DFT results

r2SCAN+rVV10 run on amorphous SiO2 with 4.1 OH per nm², band of the Si-H stretch of SiH2 bonded to two O (2 modes per cell) at the reacting site after the step O-H* + O-SiH3* → (O)2SiH2* + H2 (earlier: SiH3(NiPr2) binds at O-H and loses NiPr2 as HNiPr2), 1.5 nm² cell (remark: one small patch, and a learned potential made the glass; the product may have lower forms) finished: mean length of the bonds involved in the stretch = 1.471 Å, interatomic force constant along the bond axis, from the Cartesian Hessian = 17.6 eV/Å²
DFT-PBEsol run on otherwise hydrogen-covered silicon (110) face, band of the Si-H stretch of SiH bonded to three Si (2 modes per cell) at the reacting site before the step BH3(g) → BH2* + H* (at two bonded surface atoms (bare Si and bare Si)), lateral cell size 1.3 nm² finished: mean length of the bonds involved in the stretch = 1.510 Å
rev-vdW-DF2 run on amorphous Si3N4 with 4.3 NH2 and 4.3 NH per nm², band of the symmetric N-H stretch of weakly hydrogen-bonded NH2 bonded to Si (one mode per cell), 1.2 nm² cell (remark: one small patch, and a learned potential made the glass) finished: mean length of the bonds involved in the stretch = 1.027 Å
DFT-PBEsol run on H-terminated Ge(100)-(2×1) (one H per dimer atom), band of the symmetric Hf-Cl stretch of Cl bonded to Hf (one mode per cell) at the reacting site after the step Ge-H* + HfCl4 → Ge-HfCl3* + HCl, lateral cell size 1.3 nm² (remark: the product may have lower forms) finished: mean length of the bonds involved in the stretch = 2.299 Å
r2SCAN+rVV10 run on hydroxylated α-Al2O3(0001) slab bearing 15.3 bridging OH per square nanometer of surface, band of the Mo-F stretch of F bonded to Mo (mixed with the bend of OH bonded to two Al; the lower in wavenumber of 2 such; one mode per cell) at the reacting site before the step O-H* + O-MoF5* → (O)2MoF4* + HF (earlier: MoF6 binds at O-H and loses F as HF), lateral cell size 1.4 nm² finished: mean length of the bonds involved in the stretch = 1.891 Å, interatomic force constant along the bond axis, from the Cartesian Hessian = 17.9 eV/Å²